First-principles data

Q: What does RPBE//r²SCAN+rVV10 give for a rearranged form of fluorinated rutile TiO2(110), with terminal F and bridging F, after replacing 0.9 O per nm² by 2 F each (surface unit cell of 1.15 nm²) (remark: sensitive to the slab's thickness)?
A: The shift of the vacuum level from the unmodified surface (against the potential deep in the slab) is 0.20 eV.

Q: What does RPBE//r²SCAN+rVV10 give for rutile SnO₂(110) pre-fluorinated to 4.7 terminal and 4.7 bridging F per nm², with 6.2 HF per nm² subsequently adsorbed (surface unit cell of 1.29 nm²) (remark: a rebuilt layer, which a real surface needn't reach; sensitive to the slab's thickness)?
A: The shift of the vacuum level from the unmodified surface (against the potential deep in the slab) is -1.31 eV.

Task: estimate the r²SCAN+rVV10 result for HCl-treated ZnO(101̄0) (wurtzite, bare before treatment, 8.9 molecules adsorbed per nm²) (surface unit cell of 1.34 nm²) (remark: a rebuilt layer, which a real surface needn't reach).
Answer: shift of the vacuum level from the unmodified surface (against the potential deep in the slab) 1.40 eV

Q: What does HSE06//r²SCAN+rVV10 give for a rearranged form of bare monoclinic HfO2(001), after replacing 8.5 O per nm² by 2 F each (1.05 nm² cell) (remark: a rebuilt layer, which a real surface needn't reach)?
A: The shift of the vacuum level from the unmodified surface (against the potential deep in the slab) is 1.39 eV.

Q: What does RPBE//r²SCAN+rVV10 give for originally adsorbate-free β-Si₃N₄(101̄0) with 1.5 × 10¹⁴ N atoms/cm² each replaced by 3 F (surface unit cell of 1.32 nm²) (remark: a rebuilt layer, which a real surface needn't reach)?
A: The shift of the vacuum level from the unmodified surface (against the potential deep in the slab) is 0.40 eV.

Task: estimate the RPBE//r²SCAN+rVV10 result for initially bare diamond(100), with symmetric dimers (2×1), after adsorbing 19.8 F per nm² (1.01 nm² cell) (remark: a rebuilt layer, which a real surface needn't reach; r2SCAN+rVV10 missed its lab check on level shifts; r2SCAN+rVV10's magnetism here may be an artefact; this coverage is unstable against its neighbours, or a lower structure was missed).
Answer: shift of the vacuum level from the unmodified surface (against the potential deep in the slab) 1.33 eV

Q: What does rev-vdW-DF2//r²SCAN+rVV10 give for hydroxylated α-quartz SiO₂(0001) (9.7 geminal silanols per nm²) with 3.5 OH per nm² exchanged for F (surface unit cell of 1.44 nm²)?
A: The shift of the vacuum level from the unmodified surface (against the potential deep in the slab) is 0.18 eV.

Q: What does r²SCAN+rVV10 give for Si(100)-p(2×2) + 6.8 Br/nm², adsorbed on the bare buckled-dimer surface (surface unit cell of 1.18 nm²) (remark: this method missed its lab check on level shifts)?
A: The shift of the vacuum level from the unmodified surface (against the potential deep in the slab) is 0.43 eV.

Q: What does r²SCAN+rVV10 give for Si₀.₅Ge₀.₅(100)-(2×1), with one H on each dimer atom, after replacing 1.6 H per nm² by F (surface unit cell of 1.23 nm²) (remark: one random arrangement of the alloy; this method missed its lab check on level shifts)?
A: The shift of the vacuum level from the unmodified surface (against the potential deep in the slab) is 0.35 eV.

Q: What does rev-vdW-DF2//r²SCAN+rVV10 give for the initially clean α-Al₂O₃(0001) surface after adsorption of 7.3 HCl molecules per nm² (surface unit cell of 1.37 nm²) (remark: a rebuilt layer, which a real surface needn't reach)?
A: The shift of the vacuum level from the unmodified surface (against the potential deep in the slab) is 2.33 eV.

Q: What does RPBE//r²SCAN+rVV10 give for (111)-oriented bixbyite In₂O₃ fluorinated to 3.4 bridging F per nm² and then covered with 2.3 adsorbed HF per nm² (surface unit cell of 1.78 nm²) (remark: a rebuilt layer, which a real surface needn't reach)?
A: The shift of the vacuum level from the unmodified surface (against the potential deep in the slab) is 0.21 eV.

Task: estimate the rev-vdW-DF2//r²SCAN+rVV10 result for initially bare a-InGaZnO₄ with 7.7 HCl adsorbed per nm² (surface unit cell of 1.16 nm²) (remark: a rebuilt layer, which a real surface needn't reach; one patch of a glass that a learned potential made).
Answer: shift of the vacuum level from the unmodified surface (against the potential deep in the slab) 0.00 eV

Q: What does rev-vdW-DF2//r²SCAN+rVV10 give for a rearranged form of bare β-Ga2O3(010), after adsorbing 2.9 H per nm² (1.37 nm² cell) (remark: a rebuilt layer, which a real surface needn't reach)?
A: The shift of the vacuum level from the unmodified surface (against the potential deep in the slab) is -0.85 eV.

Task: estimate the RPBE//r²SCAN+rVV10 result for hydroxylated monoclinic ZrO2(-111), with 4.5 bridging OH per nm², after replacing 1.5 OH per nm² by F (1.33 nm² cell).
Answer: shift of the vacuum level from the unmodified surface (against the potential deep in the slab) 0.14 eV

Q: What does HSE06//r²SCAN+rVV10 give for AlN(10-10), with one NH2 on each top Al and one H on each top N, after replacing 2.2 NH2 per nm² by Cl (surface unit cell of 0.93 nm²)?
A: The shift of the vacuum level from the unmodified surface (against the potential deep in the slab) is 0.90 eV.

Q: What does rev-vdW-DF2//r²SCAN+rVV10 give for Ge(100)-p(2×2) + 7.8 Br/nm², adsorbed on the bare buckled-dimer surface (surface unit cell of 1.28 nm²) (remark: a rebuilt layer, which a real surface needn't reach; r2SCAN+rVV10 missed its lab check on level shifts)?
A: The shift of the vacuum level from the unmodified surface (against the potential deep in the slab) is 1.13 eV.

Q: What does HSE06//r²SCAN+rVV10 give for pristine GaN(101̄0) after adsorption of 3.0 HCl/nm² (surface unit cell of 0.99 nm²)?
A: The shift of the vacuum level from the unmodified surface (against the potential deep in the slab) is 1.22 eV.